Calculated properties

[PBEsol] GeTi3O8 [C2]: calculated Eg = 3.5 eV
[PET-OMat-S (machine-learned potential)] hexagonal ReWS2Se2 [P-6m2] (remark: doubtful: it includes the strain energy of another functional's geometry): ΔEf = -0.4 eV/atom